First-principles data

compound, space group, case, method, atomic volume [Å³/atom]
Sb2AsPO10, C2, +0.75% uniaxial strain along [001], DFT-PBE, 13.6
ordered In₀.₅Ga₁.₅O₃, Cm, at p = 3 GPa, PET-OMAD-S (machine-learned potential), 10.8
CdAuP3, C2/m, -, WC, 19.9
PbSnO₂Se, I4mm, at p = 9 GPa, MACE-MPA-0 (machine-learned potential), 16.0